Ta$_{2}$N (tantalum nitride) (P$\bar{3}$1m, No. 162), neutral nitrogen-site vacancy (VN), minimum over inequivalent N sites, μ_N from pure N / PBEsol on rescaled r²SCAN geometries (remark: not checked against measurements) / defect formation energy: 3.45 eV
IrO2 (P42/mnm), neutral O vacancy, removed O referred to the pure element / r²SCAN+rVV10 on rescaled r²SCAN geometries (remark: not checked against measurements) / defect formation energy: 3.71 eV
Nb$_{2}$N (niobium nitride) (P$\bar{3}$1m, No. 162), neutral nitrogen-site vacancy (VN), minimum over inequivalent N sites, μ_N from pure N / RPBE on rescaled r²SCAN geometries (remark: not checked against measurements) / defect formation energy: 2.94 eV
Ti$_{2}$AlC (titanium aluminum carbide) (P6$_{3}$/mmc, No. 194), neutral aluminum-site vacancy (VAl), with pure aluminum as the reservoir for the removed atom / r²SCAN+rVV10 on rescaled r²SCAN geometries (remark: not checked against measurements) / defect formation energy: 3.17 eV
TaN (tantalum nitride) (P$\bar{6}$2m, No. 189), neutral nitrogen-site vacancy (VN), with pure nitrogen as the reservoir for the removed atom / PBEsol on rescaled r²SCAN geometries (remark: not checked against measurements) / defect formation energy: 3.63 eV
Al3Sc (Pm-3m), neutral Sc vacancy, removed Sc referred to the pure element / PBEsol on rescaled r²SCAN geometries (remark: not checked against measurements) / defect formation energy: 2.49 eV
W2C (P-31m), neutral C vacancy, the lowest of the inequivalent C sites, removed C referred to the pure element / r2SCAN meta-GGA (remark: not checked against measurements) / defect formation energy: 0.09 eV
ZrC (Fm-3m), neutral Zr vacancy, reconstructed, with host C displaced off the lattice sites, removed Zr referred to the pure element / r2SCAN meta-GGA (remark: not checked against measurements) / defect formation energy: 8.07 eV
NbC (niobium carbide) (Fm$\bar{3}$m, No. 225), neutral carbon-site vacancy (VC), with pure carbon as the reservoir for the removed atom / r²SCAN+rVV10 on rescaled r²SCAN geometries (remark: not checked against measurements; the defect's cell may have distorted, which slightly raises its energy) / defect formation energy: 0.27 eV
TiB$_{2}$ (titanium boride) (P6/mmm, No. 191), neutral titanium-site vacancy (VTi), with pure titanium as the reservoir for the removed atom / RPBE on rescaled r²SCAN geometries (remark: not checked against measurements) / defect formation energy: 4.94 eV
Pt-Al compound PtAl$_{2}$ (Fm$\bar{3}$m, No. 225), neutral aluminum-site vacancy (VAl), with pure aluminum as the reservoir for the removed atom / r²SCAN+rVV10 on rescaled r²SCAN geometries (remark: not checked against measurements) / defect formation energy: 2.49 eV
MoC (molybdenum carbide) (P$\bar{6}$m2, No. 187), neutral molybdenum-site vacancy (VMo), with pure molybdenum as the reservoir for the removed atom / r²SCAN+rVV10 on rescaled r²SCAN geometries (remark: not checked against measurements) / defect formation energy: 6.14 eV